crystal  space group  theory  result
CoCO3  R-3c  r2SCAN+U  elastic compliance sum S11 + S12 at 0 K 3.50 1/TPa; compliance coefficient S13 (0 K) -1.81 1/TPa; compliance coefficient S33 (0 K) 8.34 1/TPa
Ta6Zn7  R-3m  r2SCAN  elastic compliance sum S11 + S12 at 0 K 2.64 1/TPa; compliance coefficient S13 (0 K) -0.76 1/TPa; compliance coefficient S33 (0 K) 3.41 1/TPa
ordered Ba0.25Sr0.75O  Cmmm  r2SCAN  compliance coefficient S11 (0 K) 7.89 1/TPa; compliance coefficient S22 (0 K) 7.23 1/TPa; compliance coefficient S33 (0 K) 8.02 1/TPa; compliance coefficient S12 (0 K) -1.67 1/TPa; compliance coefficient S13 (0 K) -2.40 1/TPa; compliance coefficient S23 (0 K) -1.68 1/TPa
L10 iron palladium  -  r2SCAN  elastic compliance sum S11 + S12 at 0 K 4.42 1/TPa; compliance coefficient S13 (0 K) -2.37 1/TPa; compliance coefficient S33 (0 K) 6.42 1/TPa
B13C2  R-3m  r2SCAN  elastic compliance sum S11 + S12 at 0 K 1.64 1/TPa; compliance coefficient S13 (0 K) -0.26 1/TPa; compliance coefficient S33 (0 K) 2.27 1/TPa
titanium trialuminide  I4/mmm  r2SCAN  elastic compliance sum S11 + S12 at 0 K 3.71 1/TPa; compliance coefficient S13 (0 K) -0.84 1/TPa; compliance coefficient S33 (0 K) 4.80 1/TPa
Y2Mo2O7  I41/a  r2SCAN+U  elastic compliance sum S11 + S12 at 0 K 2.85 1/TPa; compliance coefficient S13 (0 K) -1.12 1/TPa; compliance coefficient S33 (0 K) 4.05 1/TPa
ordered MgSe0.5S0.5  P3m1  r2SCAN  elastic compliance sum S11 + S12 at 0 K 11.1 1/TPa; compliance coefficient S13 (0 K) -5.06 1/TPa; compliance coefficient S33 (0 K) 17.0 1/TPa
Ta5N6  P63/mcm  r2SCAN  elastic compliance sum S11 + S12 at 0 K 1.59 1/TPa; compliance coefficient S13 (0 K) -0.49 1/TPa; compliance coefficient S33 (0 K) 2.09 1/TPa
Ba5Bi3  P63/mcm  r2SCAN+rVV10  elastic compliance sum S11 + S12 at 0 K 14.2 1/TPa; compliance coefficient S13 (0 K) -5.82 1/TPa; compliance coefficient S33 (0 K) 35.3 1/TPa
ordered In0.5Al0.5Sb  I-42d  r2SCAN+rVV10  elastic compliance sum S11 + S12 at 0 K 13.5 1/TPa; compliance coefficient S13 (0 K) -6.94 1/TPa; compliance coefficient S33 (0 K) 20.4 1/TPa
Sr3ZnPtO6  R-3c  r2SCAN  elastic compliance sum S11 + S12 at 0 K 4.17 1/TPa; compliance coefficient S13 (0 K) -1.16 1/TPa; compliance coefficient S33 (0 K) 4.79 1/TPa
BaGa4O7  P63/m  r2SCAN  elastic compliance sum S11 + S12 at 0 K 3.17 1/TPa; compliance coefficient S13 (0 K) -0.94 1/TPa; compliance coefficient S33 (0 K) 4.27 1/TPa
MnP-type zirconium monotelluride  -  r2SCAN  compliance coefficient S11 (0 K) 14.7 1/TPa; compliance coefficient S22 (0 K) 12.4 1/TPa; compliance coefficient S33 (0 K) 9.93 1/TPa; compliance coefficient S12 (0 K) -6.56 1/TPa; compliance coefficient S13 (0 K) -5.46 1/TPa; compliance coefficient S23 (0 K) -0.83 1/TPa
NiAs-type titanium monoantimonide  -  r2SCAN  elastic compliance sum S11 + S12 at 0 K 10.7 1/TPa; compliance coefficient S13 (0 K) -6.55 1/TPa; compliance coefficient S33 (0 K) 15.9 1/TPa
wurtzite zinc telluride  -  r2SCAN+rVV10  elastic compliance sum S11 + S12 at 0 K 9.05 1/TPa; compliance coefficient S13 (0 K) -2.35 1/TPa; compliance coefficient S33 (0 K) 10.8 1/TPa